- Pm-3n W(100) on I4/mcm W5Si3(100): r2SCAN+rVV10 work of separation 4.05 J/m², shortest distance across 2.38 Å, contact potential -0.07 eV
- Pt (001)/NiGe (011) (MnP type): r2SCAN+rVV10 (remark: this method failed its lab check) work of separation 3.66 J/m², work of adhesion (at most twice the metal's surface energy) 3.66 J/m², contact angle 62 degrees
- Au (111)/Ta<sub>2</sub>O<sub>5</sub> (110) (B-type pentoxide type): r2SCAN+rVV10 (remark: this method failed a lab check: a work of adhesion's change between two substrates) work of separation 0.76 J/m², work of adhesion (at most twice the metal's surface energy) 0.76 J/m², contact angle 112 degrees
- hexagonal Ti<sub>2</sub>InN (0001) deposited on orthorhombic Sr<sub>2</sub>Sn (001): r2SCAN+rVV10 (remark: this method failed a lab check: work of separation) work of separation 1.88 J/m²
- Sc (0001)/LaScO<sub>3</sub> (100) (orthorhombic perovskite type): r2SCAN+rVV10 (remark: this method failed a lab check: a work of adhesion's change between two substrates) work of separation 2.07 J/m², work of adhesion (at most twice the metal's surface energy) 2.07 J/m², contact angle 68 degrees
- cubic TiC (100) deposited on hexagonal Co (0001): r2SCAN+rVV10 work of separation 3.18 J/m², shortest distance across 2.08 Å, contact potential -0.52 eV
- TiSi<sub>2</sub> (111) [Fddd] deposited on cubic VN (100): r2SCAN+rVV10 work of separation 1.28 J/m², shortest distance across 1.77 Å, contact potential 0.84 eV
- Mo (110)/Ta<sub>3</sub>N<sub>5</sub> (110) (pseudobrookite type): r2SCAN+rVV10 (remark: this method failed its lab check) work of separation 2.79 J/m², work of adhesion (at most twice the metal's surface energy) 2.79 J/m², contact angle 100 degrees